First-principles data

According to r2SCAN + spin-orbit coupling, electrons in CaCu4P2 in P42/mnm (remark: The undoped crystal's own electrons and holes change the coefficient by 10 μV/K or more up to 10²¹ per cm³ at 300 K, up to 10²¹ at 600 K and up to 10²¹ at 900 K, and the second set's often at heavier doping and lower temperature too. Those values hang on the overlap, and on giving electrons and holes the same relaxation time. r2SCAN can close a real gap) has a thermoelectric power at 900 K and a carrier density of 1e+18 cm⁻³ of -16 μV K⁻¹, a thermoelectric power at 900 K and a carrier density of 1e+19 cm⁻³ of -16 μV K⁻¹, a thermoelectric power at 900 K and a carrier density of 1e+20 cm⁻³ of -16 μV K⁻¹ and a thermoelectric power at 900 K and a carrier density of 1e+21 cm⁻³ of -19 μV K⁻¹.
According to HSE06 + spin-orbit coupling, mobile electrons in α-O8W2Zr has a thermoelectric power at 900 K and a carrier density of 1e+18 cm⁻³ of -775 μV K⁻¹, a thermoelectric power at 900 K and a carrier density of 1e+19 cm⁻³ of -577 μV K⁻¹, a thermoelectric power at 900 K and a carrier density of 1e+20 cm⁻³ of -378 μV K⁻¹ and a thermoelectric power at 900 K and a carrier density of 1e+21 cm⁻³ of -173 μV K⁻¹.
According to HSE06 + spin-orbit coupling, valence-band holes in CdO in Pm-3m has a thermoelectric power at 900 K and a carrier density of 1e+18 cm⁻³ of -15 μV K⁻¹, a thermoelectric power at 900 K and a carrier density of 1e+19 cm⁻³ of -12 μV K⁻¹, a thermoelectric power at 900 K and a carrier density of 1e+20 cm⁻³ of 18 μV K⁻¹ and a thermoelectric power at 900 K and a carrier density of 1e+21 cm⁻³ of 159 μV K⁻¹.
At the HSE06 + spin-orbit coupling level, electrons in Bi(HSeO3)(SeO3) in Cmc21 shows a thermoelectric power at 900 K and a carrier density of 1e+18 cm⁻³ of -684 μV K⁻¹, a thermoelectric power at 900 K and a carrier density of 1e+19 cm⁻³ of -486 μV K⁻¹, a thermoelectric power at 900 K and a carrier density of 1e+20 cm⁻³ of -291 μV K⁻¹ and a thermoelectric power at 900 K and a carrier density of 1e+21 cm⁻³ of -114 μV K⁻¹.
At the r2SCAN + spin-orbit coupling level, mobile electrons in CdMoO6Te in P-421m shows a thermoelectric power at 900 K and a carrier density of 1e+18 cm⁻³ of -799 μV K⁻¹, a thermoelectric power at 900 K and a carrier density of 1e+19 cm⁻³ of -600 μV K⁻¹, a thermoelectric power at 900 K and a carrier density of 1e+20 cm⁻³ of -402 μV K⁻¹ and a thermoelectric power at 900 K and a carrier density of 1e+21 cm⁻³ of -203 μV K⁻¹.
At the r2SCAN + spin-orbit coupling level, mobile electrons in Al4O8Ti in C2/m shows a thermoelectric power at 900 K and a carrier density of 1e+18 cm⁻³ of -755 μV K⁻¹, a thermoelectric power at 900 K and a carrier density of 1e+19 cm⁻³ of -556 μV K⁻¹, a thermoelectric power at 900 K and a carrier density of 1e+20 cm⁻³ of -357 μV K⁻¹ and a thermoelectric power at 900 K and a carrier density of 1e+21 cm⁻³ of -150 μV K⁻¹.
At the r2SCAN + spin-orbit coupling level, holes in ZnBeO2 in I-42d shows a thermoelectric power at 900 K and a carrier density of 1e+18 cm⁻³ of 860 μV K⁻¹, a thermoelectric power at 900 K and a carrier density of 1e+19 cm⁻³ of 662 μV K⁻¹, a thermoelectric power at 900 K and a carrier density of 1e+20 cm⁻³ of 464 μV K⁻¹ and a thermoelectric power at 900 K and a carrier density of 1e+21 cm⁻³ of 272 μV K⁻¹.
According to HSE06 + spin-orbit coupling, valence-band holes in GaLaO5Ti in C2/c has a thermoelectric power at 900 K and a carrier density of 1e+18 cm⁻³ of 821 μV K⁻¹, a thermoelectric power at 900 K and a carrier density of 1e+19 cm⁻³ of 623 μV K⁻¹, a thermoelectric power at 900 K and a carrier density of 1e+20 cm⁻³ of 424 μV K⁻¹ and a thermoelectric power at 900 K and a carrier density of 1e+21 cm⁻³ of 228 μV K⁻¹.
According to r2SCAN + spin-orbit coupling, mobile electrons in IrSiTe in P21/c (remark: The undoped crystal's own electrons and holes change the coefficient by 10 μV/K or more up to 10¹⁸ per cm³ at 900 K, and the second set's often at heavier doping and lower temperature too. Those values hang on the gap, and on giving electrons and holes the same relaxation time. r2SCAN usually makes a gap too narrow. HSE06 gives these bands a gap of 1.51 eV) has a thermoelectric power at 900 K and a carrier density of 1e+18 cm⁻³ of -525 μV K⁻¹, a thermoelectric power at 900 K and a carrier density of 1e+19 cm⁻³ of -575 μV K⁻¹, a thermoelectric power at 900 K and a carrier density of 1e+20 cm⁻³ of -381 μV K⁻¹ and a thermoelectric power at 900 K and a carrier density of 1e+21 cm⁻³ of -190 μV K⁻¹.
At the HSE06 + spin-orbit coupling level, valence-band holes in Ba2Lu2O5 in Ima2 shows a thermoelectric power at 900 K and a carrier density of 1e+18 cm⁻³ of 682 μV K⁻¹, a thermoelectric power at 900 K and a carrier density of 1e+19 cm⁻³ of 484 μV K⁻¹, a thermoelectric power at 900 K and a carrier density of 1e+20 cm⁻³ of 289 μV K⁻¹ and a thermoelectric power at 900 K and a carrier density of 1e+21 cm⁻³ of 120 μV K⁻¹.
At the r2SCAN + spin-orbit coupling level, electrons in CeSiO4 in I41/amd (remark: The undoped crystal's own electrons and holes change the coefficient by 10 μV/K or more up to 10¹⁸ per cm³ at 900 K, and the second set's often at heavier doping and lower temperature too. Those values hang on the gap, and on giving electrons and holes the same relaxation time. r2SCAN usually makes a gap too narrow. HSE06 gives these bands a gap of 3.09 eV; The electrons are so heavy that they may hop rather than move in bands, which the calculation assumes) shows a thermoelectric power at 900 K and a carrier density of 1e+18 cm⁻³ of -432 μV K⁻¹, a thermoelectric power at 900 K and a carrier density of 1e+19 cm⁻³ of -721 μV K⁻¹, a thermoelectric power at 900 K and a carrier density of 1e+20 cm⁻³ of -528 μV K⁻¹ and a thermoelectric power at 900 K and a carrier density of 1e+21 cm⁻³ of -329 μV K⁻¹.
At the r2SCAN + spin-orbit coupling level, valence-band holes in BaCu2Se4Sn in Ama2 (remark: The undoped crystal's own electrons and holes change the coefficient by 10 μV/K or more up to 10¹⁹ per cm³ at 900 K, and the second set's often at heavier doping and lower temperature too. Those values, of which some even have their sign reversed, hang on the gap, and on giving electrons and holes the same relaxation time. r2SCAN usually makes a gap too narrow. HSE06 gives these bands a gap of 1.50 eV) shows a thermoelectric power at 900 K and a carrier density of 1e+18 cm⁻³ of -114 μV K⁻¹, a thermoelectric power at 900 K and a carrier density of 1e+19 cm⁻³ of 505 μV K⁻¹, a thermoelectric power at 900 K and a carrier density of 1e+20 cm⁻³ of 370 μV K⁻¹ and a thermoelectric power at 900 K and a carrier density of 1e+21 cm⁻³ of 178 μV K⁻¹.
At the r2SCAN+U + spin-orbit coupling level, valence-band holes in Ba2Ni3O8 in C2/m (remark: The undoped crystal's own electrons and holes change the coefficient by 10 μV/K or more up to 10¹⁸ per cm³ at 600 K and up to 10¹⁹ at 900 K, and the second set's often at heavier doping and lower temperature too. Those values hang on the gap, and on giving electrons and holes the same relaxation time. HSE06 gives these bands a gap of 2.23 eV) shows a thermoelectric power at 900 K and a carrier density of 1e+18 cm⁻³ of 28 μV K⁻¹, a thermoelectric power at 900 K and a carrier density of 1e+19 cm⁻³ of 392 μV K⁻¹, a thermoelectric power at 900 K and a carrier density of 1e+20 cm⁻³ of 399 μV K⁻¹ and a thermoelectric power at 900 K and a carrier density of 1e+21 cm⁻³ of 204 μV K⁻¹.
According to r2SCAN + spin-orbit coupling, valence-band holes in InPS4 in I-4 has a thermoelectric power at 900 K and a carrier density of 1e+18 cm⁻³ of 755 μV K⁻¹, a thermoelectric power at 900 K and a carrier density of 1e+19 cm⁻³ of 557 μV K⁻¹, a thermoelectric power at 900 K and a carrier density of 1e+20 cm⁻³ of 362 μV K⁻¹ and a thermoelectric power at 900 K and a carrier density of 1e+21 cm⁻³ of 186 μV K⁻¹.
At the r2SCAN + spin-orbit coupling level, mobile electrons in Ca2HfS4 in Cmmm shows a thermoelectric power at 900 K and a carrier density of 1e+18 cm⁻³ of -668 μV K⁻¹, a thermoelectric power at 900 K and a carrier density of 1e+19 cm⁻³ of -470 μV K⁻¹, a thermoelectric power at 900 K and a carrier density of 1e+20 cm⁻³ of -279 μV K⁻¹ and a thermoelectric power at 900 K and a carrier density of 1e+21 cm⁻³ of -116 μV K⁻¹.
At the r2SCAN + spin-orbit coupling level, holes in Na2BaSi2O6 in P21 shows a thermoelectric power at 900 K and a carrier density of 1e+18 cm⁻³ of 831 μV K⁻¹, a thermoelectric power at 900 K and a carrier density of 1e+19 cm⁻³ of 633 μV K⁻¹, a thermoelectric power at 900 K and a carrier density of 1e+20 cm⁻³ of 435 μV K⁻¹ and a thermoelectric power at 900 K and a carrier density of 1e+21 cm⁻³ of 240 μV K⁻¹.